gaseous InCl2(hmds), name: (bis(trimethylsilyl)amido)dichloroindium by r2SCAN-D4//ωB97X-D3(BJ) (remark: not checked against measurements) => first vertical ionization energy 8.43 eV, adiabatic ionization energy 8.03 eV, vertical electron affinity 0.41 eV, adiabatic electron affinity (AEA) 2.05 eV, anion vertical detachment energy 3.17 eV
polar orthorhombic (Pca21) Hf0.5Zr0.5O2 with Y on 9.38% of the cation sites and V on 9.38% of the cation sites, stress-free, one quasi-random Hf13Zr13Y3V3O64 cell, single domain, axis 1 the long one and 3 along the polarization as counted from fluorite by HSE06 (remark: not checked against measurements; the polar phase is strongly distorted; functionals disagree widely) => stress-form piezoelectric constant (e33) -1.26 C/m²